Simulation summary

cadmium mercury telluride (CdHgTe₂) [Pm, no. 6], Al atom occupying a Hg lattice site (AlHg) (site 1 of 3), 1 out of 6 by HSE06 => computed largest gap near E_F 0.530 eV, computed HOMO-LUMO gap 0.000 eV
magnesium cadmium zinc oxide (Mg₂Cd₂Zn₃O₇) [R3m, no. 160] by LDA => computed largest gap near E_F 0.316 eV, computed HOMO-LUMO gap 0.316 eV